Calculated properties

scandium indium nitride ScIn2N3 [#156], Sc_In (q = 0) defect (site 1 of 2), 24-atom cell, μ_i = μ_i(pure element) | LDA (remark: doubtful: it includes the strain energy of another functional's geometry) | defect formation energy -3.61 eV
Mg2CdS3 [Fdd2], (010) surface, 6.0 Å film | r2SCAN | ionization energy 6.30 eV
Sc2TeSe [#194], Cl_Te defect, 1 out of 8 | OFR2 | density of states within about 0.4 eV of the Fermi level 0.531 states/eV per atom
In2AsSb [#122], P_As defect, 1 out of 8 | r2SCAN | lattice constant a 6.331 Å | lattice constant c 12.57 Å | mean distance from the doped site to its 4 nearest neighbours 2.592 Å | change in volume per atom -0.728 %
Ca4N2ClI [#166] | B3LYP | computed widest gap near the Fermi level 3.828 eV | computed gap between filled and empty levels 3.828 eV
B3AlNAs3 [#38] | HSE06 | computed band gap 0.65 eV
molybdenum boride Mo3B2 [#127], Cu_Mo defect (12-fold site), 1 out of 18 | PBEsol (remark: doubtful) | substitution energy 0.27 eV
tantalum niobium tungsten sulfide TaNbW2S8 [#187], V_W (q = 0) defect, 48-atom cell, μ_i = μ_i(pure element) | r2SCAN (remark: doubtful: it includes the strain energy of another functional's geometry) | defect formation energy 6.33 eV